We ran HSE06+D3 on ReFeF₇ (space group P1̄) and found that its calculated direct band gap is 2.89 eV and its theoretical density is 5.03 g cm⁻³.

When the (101̄0) face of HgAsO₃ (space group P3̄1m) is calculated with r²SCAN+rVV10, the surface energy is 0.78 J/m^2.

We ran DFT-r2SCAN on Ta₄Si₃ (space group I4̄3d) and found that its theoretical density is 11.88 g cm⁻³, its formation energy with respect to competing phases is 246 meV per atom, its cohesive energy of the solid is 6.93 eV atom⁻¹ and its density of states at the Fermi level is 0.73 per eV per atom.

We ran r²SCAN+U on GaSc₂FeO₆ (space group Ibca) and found that its cell volume per atom is 11.1 Å3/atom.

When LaGe3N5 (space group P212121) is calculated with DFT-r2SCAN, the formation energy is -0.57 eV atom⁻¹.

When GaZn₃N₃ (space group Cmc2₁) is calculated with DFT-r2SCAN, the cell volume per atom is 11.5 Å3/atom.

We ran DFT-r2SCAN on Fe2Co (space group I4/mmm) and found that its net magnetic moment μ is 2.48 μ_B/atom.

When AlMnO₃ (space group Pnma) is calculated with DFT-r2SCAN, the maximum atomic magnetic moment μ_max is 3.32 Bohr magnetons, the magnetic polarization J is 0.00 T and the FM stabilisation energy against the most favourable competing order is -3 meV per magnetic atom.

We ran r²SCAN+rVV10 on Sr₂Li₃NaS₄ (space group P3m1) and found that its formation energy with respect to competing phases is 41 meV per atom.

When Hf4PtSi5 (space group P21/m) is calculated with DFT-r2SCAN, the theoretical density is 10.36 g cm⁻³, the formation energy with respect to competing phases is 135 meV per atom, the cohesive energy of the solid is 6.18 eV atom⁻¹ and the density of states at the Fermi level is 0.27 per eV per atom.

When CuMnP (space group Pnma) is calculated with DFT-r2SCAN, the net magnetic moment μ is 0.00 μ_B/atom.

When Cu₃AsP (space group P3̄m1) is calculated with r²SCAN+rVV10, the formation energy is -0.06 eV atom⁻¹.